Computed values

When Ho₂In (P6₃/mmc, no. 194) is calculated with DFT-r2SCAN, the average QTAIM charge of Ho is 1.06 e and the average QTAIM charge of In is -2.12 e.
When NiCrAsO₆ (P4₂nm, no. 102) is calculated with r²SCAN+U, the average QTAIM charge of Ni is 1.49 e, the average QTAIM charge of Cr is 2.14 e, the average QTAIM charge of As is 2.90 e and the average QTAIM charge of O is -1.09 e.
When RbPb₂NpBr₈ (P2/m, no. 10) is calculated with r²SCAN+U, the average QTAIM charge of Rb is 0.85 e, the average QTAIM charge of Pb is 1.25 e, the average QTAIM charge of Np is 2.01 e and the average QTAIM charge of Br is -0.67 e.
We ran DFT-r2SCAN on BaPt₃In₄ (P4/mmm, no. 123) and found that its average QTAIM charge of Ba is 1.33 e, its average QTAIM charge of Pt is -1.24 e and its average QTAIM charge of In is 0.60 e.
We ran r²SCAN+U on cobalt orthotellurate (Co₃TeO₆) (R3, no. 146) and found that its average QTAIM charge of Co is 1.42 e, its average QTAIM charge of Te is 3.37 e and its average QTAIM charge of O is -1.27 e.
We ran DFT-r2SCAN on VCrSi₄ (P2, no. 3) and found that its average QTAIM charge of V is 0.86 e, its average QTAIM charge of Cr is 0.48 e and its average QTAIM charge of Si is -0.34 e.
We ran DFT-r2SCAN on Ba₂MgPd₃Sn₄ (P4̄m2, no. 115) and found that its average QTAIM charge of Ba is 1.26 e, its average QTAIM charge of Mg is 1.46 e, its average QTAIM charge of Pd is -0.89 e and its average QTAIM charge of Sn is -0.32 e.
We ran DFT-r2SCAN on NaGaH₃BP₂O₁₀ (C2/c, no. 15) and found that its average QTAIM charge of Na is 0.91 e, its average QTAIM charge of Ga is 2.12 e, its average QTAIM charge of H is 0.65 e, its average QTAIM charge of B is 2.46 e, its average QTAIM charge of P is 3.89 e and its average QTAIM charge of O is -1.52 e.
We ran r²SCAN+U on V2(PO4)(P2O7) (P-1) and found that its average QTAIM charge of V is 2.19 e, its average QTAIM charge of P is 3.90 e and its average QTAIM charge of O is -1.46 e.
When GeVO₂ (C2/m, no. 12) is calculated with r²SCAN+U, the average QTAIM charge of Ge is 0.66 e, the average QTAIM charge of V is 1.92 e and the average QTAIM charge of O is -1.29 e.
We ran DFT-r2SCAN on Nb₂NiSi₂ (Immm, no. 71) and found that its average QTAIM charge of Nb is 1.05 e, its average QTAIM charge of Ni is -0.81 e and its average QTAIM charge of Si is -0.64 e.
We ran r²SCAN+rVV10 on BaRuCl6 (C2/c) and found that its average QTAIM charge of Ba is 1.63 e, its average QTAIM charge of Ru is 1.41 e and its average QTAIM charge of Cl is -0.51 e.
When NbCrP (P6̄2m, no. 189) is calculated with DFT-r2SCAN, the average QTAIM charge of Nb is 1.08 e, the average QTAIM charge of Cr is 0.53 e and the average QTAIM charge of P is -1.61 e.
We ran r²SCAN+U on RbMnHP₃O₁₀ (C2, no. 5) and found that its average QTAIM charge of Rb is 0.93 e, its average QTAIM charge of Mn is 1.98 e, its average QTAIM charge of H is 0.67 e, its average QTAIM charge of P is 3.88 e and its average QTAIM charge of O is -1.52 e.
We ran r²SCAN+U on LiCrW₂O₈ (C2/c, no. 15) and found that its average QTAIM charge of Li is 0.92 e, its average QTAIM charge of Cr is 1.97 e, its average QTAIM charge of W is 3.19 e and its average QTAIM charge of O is -1.16 e.
When Ba₂Pd₃In (R3̄m, no. 166) is calculated with DFT-r2SCAN, the average QTAIM charge of Ba is 1.13 e, the average QTAIM charge of Pd is -0.75 e and the average QTAIM charge of In is -0.02 e.
When Zr₂InN (P6₃/mmc, no. 194) is calculated with DFT-r2SCAN, the average QTAIM charge of Zr is 1.48 e, the average QTAIM charge of In is -0.97 e and the average QTAIM charge of N is -1.98 e.
We ran DFT-r2SCAN on Ba₃ScSb₂O₉ (P3̄m1, no. 164) and found that its average QTAIM charge of Ba is 1.59 e, its average QTAIM charge of Sc is 2.11 e, its average QTAIM charge of Sb is 2.71 e and its average QTAIM charge of O is -1.37 e.
We ran r²SCAN+rVV10 on La4SiTe2S (P2/m) and found that its average QTAIM charge of La is 1.55 e, its average QTAIM charge of Si is -1.96 e, its average QTAIM charge of Te is -1.34 e and its average QTAIM charge of S is -1.54 e.
When MnCo5Zn6 (Immm) is calculated with DFT-r2SCAN, the average QTAIM charge of Mn is 0.46 e, the average QTAIM charge of Co is -0.10 e and the average QTAIM charge of Zn is 0.01 e.
When Ti3CrPd12 (P4/mmm) is calculated with DFT-r2SCAN, the average QTAIM charge of Ti is 1.59 e, the average QTAIM charge of Cr is 0.96 e and the average QTAIM charge of Pd is -0.48 e.
When ordered Ga₀.₂₅Al₀.₇₅As (P4̄3m, no. 215) is calculated with DFT-r2SCAN, the average QTAIM charge of Ga is 0.78 e, the average QTAIM charge of Al is 2.08 e and the average QTAIM charge of As is -1.75 e.
We ran r²SCAN+rVV10 on Ba₃Cu₂Zn₂Sb₄ (P3̄m1, no. 164) and found that its average QTAIM charge of Ba is 1.29 e, its average QTAIM charge of Cu is -0.22 e, its average QTAIM charge of Zn is 0.35 e and its average QTAIM charge of Sb is -1.03 e.
We ran DFT-r2SCAN on IrP₄ (P2₁/c, no. 14) and found that its average QTAIM charge of Ir is -0.10 e and its average QTAIM charge of P is 0.03 e.
We ran r²SCAN+rVV10 on CsY₁₀C₄I₁₈ (P1̄, no. 2) and found that its average QTAIM charge of Cs is 0.86 e, its average QTAIM charge of Y is 1.82 e, its average QTAIM charge of C is -1.56 e and its average QTAIM charge of I is -0.71 e.
When IrPd₄Pt₄ (I4/mmm, no. 139) is calculated with DFT-r2SCAN, the average QTAIM charge of Ir is 0.13 e, the average QTAIM charge of Pd is 0.10 e and the average QTAIM charge of Pt is -0.13 e.
We ran DFT-r2SCAN on Hf₄NiCuSb₂ (Pm, no. 6) and found that its average QTAIM charge of Hf is 1.42 e, its average QTAIM charge of Ni is -1.54 e, its average QTAIM charge of Cu is -1.37 e and its average QTAIM charge of Sb is -1.38 e.
When Ta₂PtS₆ (C2/m, no. 12) is calculated with r²SCAN+rVV10, the average QTAIM charge of Pt is 0.19 e, the average QTAIM charge of Ta is 2.11 e and the average QTAIM charge of S is -0.73 e.
When LaFe₃Al₂ (P6/mmm, no. 191) is calculated with DFT-r2SCAN, the average QTAIM charge of La is 1.21 e, the average QTAIM charge of Fe is -0.75 e and the average QTAIM charge of Al is 0.53 e.
When Rb2(O2)Br2 (P-3m1) is calculated with r²SCAN+rVV10, the average QTAIM charge of Rb is 0.85 e, the average QTAIM charge of Br is -0.81 e and the average QTAIM charge of O is -0.04 e.
We ran DFT-r2SCAN on LaCu₄P₃ (P4/mmm, no. 123) and found that its average QTAIM charge of La is 1.63 e, its average QTAIM charge of Cu is 0.28 e and its average QTAIM charge of P is -0.91 e.
When Rb₄U₃Si₄O₁₇ (C2/m, no. 12) is calculated with r²SCAN+U, the average QTAIM charge of Rb is 0.89 e, the average QTAIM charge of U is 2.85 e, the average QTAIM charge of Si is 3.31 e and the average QTAIM charge of O is -1.49 e.